Calculated properties

[DFT-HSE06] CsUI6 (R-3): calculated energy gap = 1.87 eV
[DFT-r2SCAN] TbCoSn (Pnma) (remark: 4f levels left out): calculated energy gap = 0.00 eV
[DFT-HSE06] Rb4RuO4 (I4/m): calculated energy gap = 2.19 eV
[DFT-HSE06] Ni3GeTe2 (P6_3/mmc): calculated energy gap = 0.00 eV
[DFT-HSE06] AmOI (P4/nmm): calculated energy gap = 2.08 eV
[r2SCAN+rVV10] C12H16N2O5 (P-1): calculated energy gap = 3.50 eV
[DFT-HSE06] FeTiTaO6 (P4_2nm): calculated energy gap = 3.44 eV
[DFT-HSE06] Ba3Sc2O5Br2 (I4/mmm): calculated energy gap = 5.24 eV